Formula	Symmetry	System	Method	Remark	dE_f/dε for biaxial strain in the (001) plane, tension positive, q = 0 [meV/%]	Strain coefficient of the formation energy for uniaxial stress along [100], tension positive, charge state q = 0 [meV/%]
β-Ga2O3	C2/m	vanadium (V, which isn't a vacancy) on Ga's site, in its lowest form at each charge	DFT (r2SCAN)	the supercell may bias an open shell's anisotropy; not checked against measurements	-28	-2